DFT results

Sr$_2$MgPt$_4$Zn$_3$ (space group P-4m2); r2SCAN meta-GGA; quadrupole coupling size (Mg) 2.18 MHz; highest NQR line (Mg) 0.654 MHz